Computed values

We ran the Wannier-Mott model (on r2SCAN's masses and permittivity) on tetragonal CsPb2Br5 (I4/mcm) and found that its radius of the exciton by the Wannier-Mott model is 4.2 Å and its binding energy of the exciton by the Wannier-Mott model is 0.381 eV. When tetragonal silver gallium disulfide is calculated with the Wannier-Mott model (on r2SCAN's masses and permittivity), the radius of the exciton by the Wannier-Mott model is 24.7 Å and the binding energy of the exciton by the Wannier-Mott model is 0.047 eV. When CsSiI3 (R3m) is calculated with the Wannier-Mott model (on r2SCAN's masses and permittivity), the radius of the exciton by the Wannier-Mott model is 98.1 Å and the binding energy of the exciton by the Wannier-Mott model is 0.009 eV. We ran the Wannier-Mott model (on r2SCAN's masses and permittivity) on As2 Ga1 Li1 Mg1 (#43) and found that its radius of the exciton by the Wannier-Mott model is 61.5 Å and its binding energy of the exciton by the Wannier-Mott model is 0.013 eV. We ran the Wannier-Mott model (on r2SCAN's masses and permittivity) on Zn2NF (Pna21) and found that its radius of the exciton by the Wannier-Mott model is 13.1 Å and its binding energy of the exciton by the Wannier-Mott model is 0.122 eV. We ran the Wannier-Mott model (on r2SCAN's masses and permittivity) on mercury(I) tungstate (#13) and found that its radius of the exciton by the Wannier-Mott model is 6.0 Å and its binding energy of the exciton by the Wannier-Mott model is 0.274 eV. When Na1 P1 Sn1 (#186) is calculated with the Wannier-Mott model (on r2SCAN's masses and permittivity), the radius of the exciton by the Wannier-Mott model is 45.7 Å and the binding energy of the exciton by the Wannier-Mott model is 0.018 eV.